Computed values

| Crystal | Symmetry | System | Theory | Result |
|---|---|---|---|---|
| intermetallic Pt3Al | No. 221 | - | GGA-PBE | density of states within about 0.2 eV of the Fermi level 0.713 states/eV per atom; mean Fermi velocity 3.747 10⁵ m/s; shear modulus (Hill average) 90.36 GPa; Young's modulus (Hill average) 238.8 GPa; elastic constant C11 311.6 GPa; elastic constant C12 177.9 GPa |
| TiTaSiGe | No. 8 | +5.4% shear strain between [001] and [010] | r²SCAN | density of states within about 0.2 eV of the Fermi level 0.450 states/eV per atom; mean Fermi velocity 4.668 10⁵ m/s |